r2SCAN+rVV10 predicts that Mo(CO)6 adsorbed on a full inhibitor layer of hexafluoroacetylacetone (enol) (bound by Hhfac + OH* → C5HO2F6* + H2O; 2.7 per nm²), less one molecule per cell, on amorphous Al2O3 with 7.2×10¹⁴ OH/cm² (1.11 nm² supercell) (remark: one patch of a glass that a learned potential made; the slab has a lower form) has a d(O_ads–Al_surf), shortest of 2.49 angstrom, an elevation of the precursor's Mo above the highest non-hydrogen atom of the undisturbed layer of -0.4 angstrom and a net QTAIM (Bader) charge of the adsorbed species of 0.01 e.